First-principles data

When RbYTe2 [P-3m1] is calculated with SG4, the elastic Debye temperature is 181.9 K.
We ran PET-OMat-S (machine-learned potential) on TaNi₂Si₂ [I4/mmm, No. 139] and found that its bulk modulus is 198 GPa.
We ran PET-MAD-S 1.6 (machine-learned potential) on Zr₂AgAuZn₂ [P6̄m2, No. 187] (at 7.5 GPa) and found that its lowest optical phonon at the zone centre (negative if imaginary) is 80.86 cm⁻¹.
When LuGaNb₂O₈ [Cm, No. 8] is calculated with DFT-PBEsol (remark: doubtful), the hole mass (harmonic mean over directions) is 2.687 m_e.